r²SCAN run on B8CrMo (space group #31), at 8 GPa finished: density of states within about 0.4 eV of the Fermi level = 0.095 states/eV per atom